Simulation summary

| crystal | symmetry | system | functional | result | expt. |
|---|---|---|---|---|---|
| W2MoSi6 | Fmmm | (001) surface, 13.7 Å film | r²SCAN | calculated energy gap 0.00 eV | - |
| L12-ordered CuAu3 | - | (111) face, 11.5 Å film | r2SCAN+D4 | calculated energy gap 0.00 eV | bulk CuAu3 (ordered L1_2, Pm-3m): band gap 0 eV (metallic, no gap) |
| delta-WN | P-6m2 | (11-20) surface, 10.0 Å film | GGA-PBEsol | work function 4.53 eV | WN (phase not stated): work function 5 eV |
| niobium vanadium oxide (NbVO5) | No. 8 | (010) face, 9.2 Å film | r²SCAN | calculated direct band gap 2.187 eV | - |
| Al3AsSb2 | Imm2 | (010) surface, 6.4 Å film | rSCAN | calculated energy gap 0.42 eV | - |
| BiSb5Te6 | P3m1 | Ge substituting for Sb (site 5 of 5), 6.67% Ge | PBE+D3(BJ) | a 4.287 Å; lattice parameter c 23.44 Å; average bond length at the dopant site (3 nearest neighbors) 2.777 Å; change in cell volume per atom -0.941 % | - |
| CsInI2 | P-3m1 | (10-10) surface, 4.5 Å film | GGA-PBEsol | ionization potential 5.13 eV | - |
| zinc aluminum selenide | No. 82 | V_Al^{0} (site 1 of 2), 35-atom cell | GGA-PBE | net spin magnetic moment per cell 1 μ_B; largest single-site spin moment (m_max) 0.234 μ_B | - |